Task: estimate the r2SCAN with spin–orbit coupling result for holes in Cs3HSe2O8 in C2/m (remark: The holes are so heavy that they may hop rather than move in bands, which the calculation assumes).
Answer: Seebeck coefficient S at T = 900 K and doping concentration 1e+18 cm⁻³ 878 μV/K, Seebeck coefficient S at T = 900 K and doping concentration 1e+19 cm⁻³ 680 μV/K, Seebeck coefficient S at T = 900 K and doping concentration 1e+20 cm⁻³ 482 μV/K and Seebeck coefficient S at T = 900 K and doping concentration 1e+21 cm⁻³ 283 μV/K

Task: estimate the r²SCAN result for BaSrCu₂O₄ in No. 38 (T/K = 300).
Answer: lattice contribution to the thermal conductivity 3.6 W/m·K, κL (isotopically pure) 3.6 W/m·K, lattice thermal conductivity including grain-boundary scattering (100 nm grains) 2.7 W/m·K, phononic thermal diffusivity 1.6 mm²/s, CV 2.30 MJ/(m³ K) and heat-capacity-weighted anharmonic phonon linewidth as a percentage of frequency 3.3